monoclinic Pb₂AgSrCl₈ (P2/m) by r2SCAN+rVV10 => atomic volume 29.6 Å³ per atom
tetragonal Cr₄BaSb₂O₁₂ (I4/m) by r2SCAN+U => atomic volume 12.2 Å³ per atom
monoclinic FrH₂ (C2/m) by r2SCAN+rVV10 => atomic volume 26.1 Å³ per atom
Ta4NbRu3 (P4/mmm) by r²SCAN => atomic volume 16.1 Å³ per atom